formula; symmetry; functional; remark; result
tetragonal CeW₂Si₂C; P4/mmm; r2SCAN; -; "unscreened Drude plasma energy 2.76 eV; unscreened plasma energy (minimum over polarisation directions) 2.62 eV; energy of the lowest plasmon mode 17.65 eV; solar absorptivity of the opaque material 46 %; VLT (10 nm film) 22 %; hyperbolic bandwidth 0.00 eV"
tetragonal LiCuU₂O₂Se₂; P4̄m2; r2SCAN; -; "3d orbital population per Cu atom (occupied states) 9.8; DOS-weighted average of E − E_VBM over occupied Cu 3d states -3.45 eV; 6d orbital population per U atom (occupied states) 1.5; DOS-weighted average of E − E_VBM over occupied U 6d states -5.42 eV; 5f orbital population per U atom (occupied states) 3.1; DOS-weighted average of E − E_VBM over occupied U 5f states -0.44 eV"
Ba2ZnFeO6; Fm-3m; r²SCAN+U; -; "intensity reflection coefficient at 450 nm 21 %; intensity reflection coefficient at 550 nm 26 %; intensity reflection coefficient at 633 nm 30 %; intensity reflection coefficient at 650 nm 33 %"
monoclinic PdGa₃Sn intermetallic; P2₁/m; r2SCAN; -; "intensity reflection coefficient at 450 nm 76 %; intensity reflection coefficient at 550 nm 77 %; intensity reflection coefficient at 633 nm 76 %; intensity reflection coefficient at 650 nm 75 %"
monoclinic C₁₈H₈Mn₂O₆; P2₁/c; r²SCAN+rVV10; -; "distance between the nearest hydrogen and carbon atoms 1.08 Å; distance between the nearest carbon and oxygen atoms 1.15 Å; smallest carbon–carbon separation d_min 1.21 Å; distance between the nearest manganese and carbon atoms 1.77 Å"
monoclinic Y₆As₂P₃Te; C2/m; r2SCAN; -; density of states at the Fermi level with spin-orbit coupling 0.17 per eV per atom
NaGaHfBr6; P-31c; r²SCAN+rVV10; -; ΔHf -1.38 eV atom⁻¹
orthorhombic Zr₅Ga₆ intermetallic; Cmmm; r2SCAN; -; "ε2 at 0.5 eV excluding the intraband (Drude) term 42; ε2 at 0.75 eV excluding the intraband (Drude) term 29; ε2 at 1 eV excluding the intraband (Drude) term 23; ε2 at 1.25 eV excluding the intraband (Drude) term 24; ε2 at 1.5 eV excluding the intraband (Drude) term 22; ε2 at 2 eV excluding the intraband (Drude) term 15"
rhombohedral Y₈PTe₄S₃; R3̄m; r²SCAN+rVV10; -; "plasma frequency 2.89 eV; root-mean-square Fermi velocity 5.57 ×10⁵ m/s; figure of merit ρ0λ 35.6 ×10⁻¹⁶ Ω m²; ωp,min 1.70 eV; maximum plasma frequency 3.33 eV; product of resistivity and electron mean free path along the most favourable axis 27.4 ×10⁻¹⁶ Ω m²"
triclinic Li₅Ni₄AlO₁₀ (lithium nickel aluminum oxide); P1; r²SCAN+U shifted to the HSE06 gap; -; "real part of the refractive index at 589 nm with the electric field 34° off the b axis 2.26; index of refraction at 25° to the a-axis for a wavelength of 589 nm 2.54; 589 nm refractive index for polarization 29° off the c-axis 2.75"
monoclinic Ba₄CuAu intermetallic; P2₁/c; r2SCAN; -; atomic volume 48.6 A^3/atom
orthorhombic GdBiF₆ (gadolinium bismuth fluoride); Amm2; r2SCAN; -; "6p orbital population per Bi atom (occupied states) 0.9; DOS-weighted average of E − E_VBM over occupied Bi 6p states -3.92 eV; 2p orbital population per F atom (occupied states) 5.6; DOS-weighted average of E − E_VBM over occupied F 2p states -2.38 eV"
CoIn2NpO8; C2/m; r²SCAN+U; -; "energy above the hull (EAH) 120 meV/atom; ρ 7.13 g/cm3"
orthorhombic ordered Hg₀.₇₅Cd₀.₂₅S; Pmn2₁; r²SCAN+rVV10 shifted to the HSE06 gap; -; "calculated absorption onset energy minus bandgap 0.03 eV; absorption threshold for vertical transitions at α = 10 μm⁻¹ 2.32 eV; α_direct at λ = 589 nm 9.0 per μm; ideal PCE at 0.5 μm absorber thickness (direct transitions only) 28.3 %"
tetragonal Mn₃Pd₄Zn intermetallic; I4/mmm; r2SCAN; -; "plasma frequency 2.70 eV; root-mean-square Fermi velocity 5.51 ×10⁵ m/s; figure of merit ρ0λ 38.5 ×10⁻¹⁶ Ω m²; ωp,min 1.99 eV; maximum plasma frequency 3.00 eV; product of resistivity and electron mean free path along the most favourable axis 31.7 ×10⁻¹⁶ Ω m²"
rhombohedral CsTmO₂ (cesium thulium oxide); R3̄m; HSE06; 4f levels left out; calculated energy gap 3.89 eV
tetragonal ordered Mg₀.₅Cd₀.₂₅Zn₀.₂₅S; I4̄2m; r2SCAN; -; "K/G 2.83; longitudinal sound velocity 5.36 km s⁻¹; transverse speed of sound 2.63 km s⁻¹; mean sound velocity vm 2.95 km s⁻¹; Debye temperature (ΘD) 312 K; minimum lattice thermal conductivity 0.74 W m-1 K-1"
tetragonal ordered Hf₀.₅Ti₁.₅Cu; P4mm; r2SCAN; -; "5d orbital population per Hf atom (occupied states) 3.3; band center ε_5d − EF of occupied Hf states -1.84 eV; 3d orbital population per Ti atom (occupied states) 2.9; band center ε_3d − EF of occupied Ti states -1.46 eV; 3d orbital population per Cu atom (occupied states) 9.7; band center ε_3d − EF of occupied Cu states -3.56 eV"
trigonal Sr₉H₁₄O₂; P3̄; r²SCAN with spin–orbit coupling; -; "magnitude of the valence-band spin splitting 0.00 meV; spin-splitting coefficient αVB 0.00 eV Å; spin splitting of the conduction band 0.00 meV; conduction-band spin-splitting coefficient α 0.00 eV Å"
orthorhombic PrZr₂F₁₁ (praseodymium zirconium fluoride); Ibam; HSE06; 4f levels left out; calculated min. direct gap 8.33 eV
rhombohedral Y₂Ni₆B (yttrium nickel boride); R3̄m; r2SCAN; -; (ρλ)_max (worst transport axis) 24.9 ×10⁻¹⁶ Ω m²
tetragonal Ni₂CuZn intermetallic; P4/mmm; r2SCAN; -; atomic volume 11.2 A^3/atom
double perovskite Ba₂TbOsO₆; -; r²SCAN shifted to the HSE06 gap; -; "α_direct at λ = 589 nm 0.00 per μm; ideal PCE at 0.5 μm absorber thickness (direct transitions only) 6.2 %"
UHCl6; P-1; r²SCAN+rVV10; -; net magnetic moment μ 0.12 μB per atom